RuRhAl₂ [Fm-3m, #225] / PET-MAD-S 1.6 (machine-learned potential) / ΔH_f: -0.99 eV atom⁻¹
ordered Ta₀.₅Nb₀.₅Si [R-3m, #166] / PET-OMat-S (machine-learned potential) / volume: 17.2 Å³/atom
Ag2NiSn [Pmmn], at 20 GPa / DFT-PBE / DOS within ~0.2 eV of E_F: 0.394 states/eV per atom
ZrTe [Fm-3m] / WC / DOS within ~0.2 eV of E_F: 0.978 states/eV per atom